First-principles data

Formula  Symmetry  Method  me* [m_0]
C14H11ClN2O  P-1  r2SCAN+rVV10  5.10
BeCdSe2  Pmc21  DFT-r2SCAN  0.19